Calculated properties

1. Mn3Co5 in Pmm2: DFT (PBEsol) (remark: doubtful) volume 10 Å³ per atom
2. MgNi2In4(10-11) slab in R-3m, 11.1 Å thick: r2SCAN+rVV10 calculated band gap 0.0 eV
3. SnSSe, Bi substituting for S in a sheet, substitution level 1/12: r2SCAN meta-GGA (remark: doubtful) electron affinity 5.6 eV
4. GaAl2N2P in P3m1, C substituting for N (site 1 of 4), 6.25% C-doped: r2SCAN meta-GGA lattice constant a 3.341 Å, lattice constant c 16.71 Å, mean distance from the doped site to its 4 nearest neighbours 1.970 Å, change in volume per atom -0.415 %
5. Ti4AgCu3Al4 in Amm2, neutral Cu vacancy (site 2 of 2), 36-atom cell: vdW-DF density of states within about 0.4 eV of the Fermi level 0.806 states/eV per atom, spin polarisation near the Fermi level -5.48 %, net spin moment of the cell 12.19 μB, largest spin moment on one atom 1.083 μB
6. Zr2TiGeO8 in I-4, Al substituting for Ge, substitution level 1/4: DFT (PBEsol) substitution energy -1.0 eV
7. CaPdBi(1 1 0) slab in F-43m, 7.1 Å thick: r2SCAN meta-GGA work function 3.7 eV
8. WSeTe in C2/m, ultrathin sheet, layer count 1: HSE06+D3(BJ) calculated band gap 0.0 eV
9. Hf2TiCrN4 in I-4m2, Fe substituting for Cr, substitution level 1/4: HSE06 hybrid DFT density of states within about 0.4 eV of the Fermi level 0.244 states/eV per atom, spin polarisation near the Fermi level 7.39 %, largest spin moment on one atom 3.423 μB
10. FrZnAs(11-20) slab in P-6m2, 4.2 Å thick: HSE06 hybrid DFT ionization energy 3.1 eV
11. Pt3Ni4(11-20) slab in R3m, 6.6 Å thick: DFT (PBEsol) calculated band gap 0.0 eV
12. Nb2CrMn(1 1 0) slab in Fm-3m, 4.3 Å thick: r2SCAN meta-GGA magnetic moment 0.9 μB per atom